Computed values

With DFT (PBEsol), we obtain for the (100) face of tetragonal RhAl$_{8}$ (I4/mmm, #139) (8.4 Å thick layer) a work function of 4.00 eV. With DFT (PBEsol), we obtain for the (010) face of orthorhombic AgCu$_{5}$ (Amm2, #38) (7.9 Å thick layer) a DOS near E$_{F}$ (about ±0.2 eV) of 0.352 states/eV per atom.